Calculations on a free-standing (101) slab of polar orthorhombic (Pca21) HfO₂ with 8 cation layers (1 N on O sites at the positive face and as many added H⁺ at the negative face per 36 Å² cell, polar c axis) with r2SCAN+rVV10 (remark: not checked against measurements) yield an effective coordination number (ECN) in cation layer 7, counting from the positively polarised face of 6.5 and an effective coordination number (ECN) in cation layer 8, counting from the positively polarised face of 5.1. With r2SCAN+rVV10, we obtain for an m-Hf₀.₅Zr₀.₅O₂ (001) slab in vacuum (P21/c, 8 cation layers) (alternating Hf/Zr layers, coverage of 2 H₂O per 27 Å² surface cell on each side) (remark: not checked against measurements; sensitive to the arrangement of H) an effective coordination number CN_eff for cation plane 7, starting from the termination with the higher vacuum level of 6.7 and an effective coordination number CN_eff for cation plane 8, starting from the termination with the higher vacuum level of 6.6.